First-principles data

orthorhombic CaKHF$_2$ (space group Pnma, orthorhombic) was studied in r2SCAN meta-GGA, where its density ρ equals 2.33 g/cm3, its energy relative to competing phases equals 22 meV/atom and its cohesive energy equals 4.05 eV/atom.
rhombohedral Nb$_2$Ta$_2$C$_3$S$_2$ (space group R$\bar{3}$m, rhombohedral) was studied in r²SCAN+D4, where its density ρ equals 8.75 g/cm3, its energy relative to competing phases equals 20 meV/atom and its total density of states (TDOS) at E$_F$ equals 0.14 per eV per atom.
Within r2SCAN meta-GGA, V6PtBe (space group Pm-3) is found to have a density ρ of 8.15 g/cm3, an energy relative to competing phases of 56 meV/atom, a cohesive energy of 4.96 eV/atom and a total density of states (TDOS) at E$_F$ of 1.01 per eV per atom.
Within vdW-DF-cx, tetragonal beryllium imide (space group P4/nmm, tetragonal) is found to have a density ρ of 1.85 g/cm3 and an energy relative to competing phases of 1 meV/atom.
Within r2SCAN meta-GGA, trigonal Mg$_2$LiN$_2$ (space group P$\bar{3}$m1, trigonal) is found to have a density ρ of 2.63 g/cm3, an energy relative to competing phases of 294 meV/atom, a cohesive energy of 3.40 eV/atom and a total density of states (TDOS) at E$_F$ of 0.20 per eV per atom.
Heusler SnAg$_2$Li was studied in r2SCAN meta-GGA, where its density ρ equals 7.82 g/cm3, its energy relative to competing phases equals 10 meV/atom, its cohesive energy equals 2.84 eV/atom and its total density of states (TDOS) at E$_F$ equals 0.23 per eV per atom.
Experimentally, CuS2 (Pa-3) has a density of 4.24 g/cm³ (pyrite type). pyrite-type copper disulphide was studied in DFT (PBEsol), where its density ρ equals 4.56 g/cm3, its energy relative to competing phases equals -23 meV/atom and its total density of states (TDOS) at E$_F$ equals 0.49 per eV per atom.
Within r2SCAN meta-GGA, Mg2AlF7 (space group C2/m) is found to have a density ρ of 2.85 g/cm3, an energy relative to competing phases of 79 meV/atom and a cohesive energy of 5.09 eV/atom.
YGaGe (space group Cmcm) was studied in r2SCAN meta-GGA, where its density ρ equals 6.25 g/cm3, its energy relative to competing phases equals 60 meV/atom, its cohesive energy equals 4.29 eV/atom and its total density of states (TDOS) at E$_F$ equals 0.29 per eV per atom.
triclinic Sr$_2$B$_6$O$_{11}$ (space group P$\bar{1}$, triclinic) was studied in r²SCAN+rVV10, where its density ρ equals 2.86 g/cm3, its energy relative to competing phases equals 128 meV/atom and its cohesive energy equals 6.59 eV/atom.
NiScO3 (space group R3) was studied in r²SCAN+U, where its density ρ equals 4.92 g/cm3.
orthorhombic IrRh$_2$ (space group Cmcm, orthorhombic) was studied in r2SCAN meta-GGA, where its density ρ equals 15.87 g/cm3, its energy relative to competing phases equals 27 meV/atom, its cohesive energy equals 6.00 eV/atom and its total density of states (TDOS) at E$_F$ equals 1.14 per eV per atom.
rhombohedral In$_2$AsTe$_4$ (space group R$\bar{3}$m, rhombohedral) was studied in rVV10, where its density ρ equals 6.12 g/cm3, its energy relative to competing phases equals 52 meV/atom and its total density of states (TDOS) at E$_F$ equals 0.34 per eV per atom.
Within r2SCAN meta-GGA, trigonal BaC$_3$F (space group P$\bar{3}$m1, trigonal) is found to have a density ρ of 4.45 g/cm3, an energy relative to competing phases of 42 meV/atom, a cohesive energy of 6.46 eV/atom and a total density of states (TDOS) at E$_F$ of 0.16 per eV per atom.
double perovskite lanthanum magnesium titanate was studied in r2SCAN meta-GGA, where its density ρ equals 6.06 g/cm3, its energy relative to competing phases equals -29 meV/atom and its cohesive energy equals 6.70 eV/atom.
Within r2SCAN meta-GGA, orthorhombic CrTaB$_2$ (space group Amm2, orthorhombic) is found to have a density ρ of 10.77 g/cm3, an energy relative to competing phases of 80 meV/atom, a cohesive energy of 6.53 eV/atom and a total density of states (TDOS) at E$_F$ of 0.52 per eV per atom.
monoclinic Sn$_2$ZrSe$_4$ (space group C2/m, monoclinic) was studied in r²SCAN+rVV10, where its density ρ equals 4.96 g/cm3, its energy relative to competing phases equals 40 meV/atom and its cohesive energy equals 4.30 eV/atom.
Within r2SCAN meta-GGA, trigonal Nb$_3$Ba$_2$O$_9$ (space group P$\bar{3}$m1, trigonal) is found to have a density ρ of 5.89 g/cm3, an energy relative to competing phases of 22 meV/atom, a cohesive energy of 6.60 eV/atom and a total density of states (TDOS) at E$_F$ of 0.18 per eV per atom.
In the lab, Ru2Si (Pnma) shows a density of 9.749 g/cm³ (X-ray). Ru2Si (space group Pnma) was studied in r2SCAN meta-GGA, where its density ρ equals 9.81 g/cm3, its energy relative to competing phases equals 39 meV/atom, its cohesive energy equals 6.15 eV/atom and its total density of states (TDOS) at E$_F$ equals 0.73 per eV per atom.
Within r2SCAN meta-GGA, orthorhombic SnLa$_2$S$_5$ (space group Pbam, orthorhombic) is found to have a density ρ of 5.07 g/cm3, an energy relative to competing phases of -12 meV/atom and a cohesive energy of 5.02 eV/atom.
Within r2SCAN meta-GGA, rhombohedral W$_6$MgO$_{12}$ (space group R3, rhombohedral) is found to have a density ρ of 8.98 g/cm3 and a cohesive energy of 6.55 eV/atom.
Cu2MnSnO4 (space group P2/m) was studied in r²SCAN+U, where its density ρ equals 5.82 g/cm3 and its energy relative to competing phases equals 68 meV/atom.
Within r2SCAN meta-GGA, monoclinic VNb$_3$Al$_8$Li$_4$N$_{16}$ (space group P2$_1$, monoclinic) is found to have a density ρ of 3.69 g/cm3 and a cohesive energy of 5.56 eV/atom.
Within r2SCAN meta-GGA, tetragonal Be$_2$SiC$_2$ (space group P4$_2$/nmc, tetragonal) is found to have a density ρ of 2.83 g/cm3 and a cohesive energy of 5.60 eV/atom.